DFT results

LuSi in Cmcm, (101) single crystal, in-plane transport perpendicular to [10-1], fully diffuse surface scattering (p = 0)
functional: r2SCAN + a Boltzmann size-effect model
remark: not checked against measurements; its bulk resistivity comes from a calculation that missed its lab check
thin-film resistivity at 295 K (5 nm thick): 77.1 μΩ cm
thin-film resistivity at 295 K (10 nm thick): 53.4 μΩ cm
thin-film resistivity at 295 K (20 nm thick): 41.5 μΩ cm